Computed values

Crystal  Symmetry  Functional  Remark  Result
Cs2TlSbBr6  Fm-3m  r2SCAN  -  average electron effective mass 0.31 m_0
Sc(SCN)Cl2  P-1  r2SCAN, of the electrons alone  -  double refraction 0.429; refractive index n 1.840
YAuSi  P63/mmc, hexagonal  PBE  -  formation enthalpy -0.8 eV per atom
BaSbO3  R-3, rhombohedral  r2SCAN with independent particles and G0W0's gap, where absorption reaches 1 per μm  by direct transitions alone, 1.21 eV above the indirect gap  photon energy at α = 1 × 10⁴ cm⁻¹ 3.01 eV